Within revTPSS, an ultrathin sheet of FeC6Sn2N6 (space group P-3) (2 layers) is found to have a theoretical band gap of 3.80 eV.
Within DFT (LDA), a film with its surfaces parallel to the (001) planes of LaRhAl2 (about 11 Å thick (on the ordered crystal's own axes)) is found to have a workfunction of 4.06 eV.
chalcopyrite ZnSiSb2(110) surface (10.7 Å film) was studied in PET-OMAD-S (machine-learned potential), where its γ_surf equals 0.61 J/m^2.
Within DFT-PBEsol, TiMo2RuN4 (space group P-3m1) (remark: doubtful: the cell is unstable against strain in DFT) is found to have an elastic stiffness coefficient c11 of 549.5 GPa, an elastic stiffness coefficient c12 of 235.0 GPa, an elastic stiffness coefficient c13 of 207.6 GPa, an elastic stiffness coefficient c33 of 696.8 GPa and an elastic stiffness coefficient c44 of -66.38 GPa.